Calculated properties

[r2SCAN+U] TmFeO3 in Pnma (remark: 4f moments left out): largest atomic magnetic moment = 3.93 μ_B, saturation magnetic polarisation Js = 0.00 T, energy of the lowest non-ferromagnetic order relative to the ferromagnetic state = -202 meV per magnetic atom; vs observed: saturation magnetisation = 0.014 T (orthorhombically distorted perovskite)